formula	case	functional	remark	ΔE for filling V_O with ½Cl₂ (q = 0 → +1, EF = E_CBM, negative if favorable) [eV]	ΔE for filling V_O with ½Cl₂ (q = +2 → +1, EF = E_CBM, negative if favorable) [eV]
Cl_O defect in a-In-Zn-O (In/Zn = 1/5)	4-fold O site, pre-defect Zn–O distances 1.96/1.99/2.01/2.09 Å	HISS	a learned potential made the glass; not checked against measurements; one site in one model	-2.48	-2.44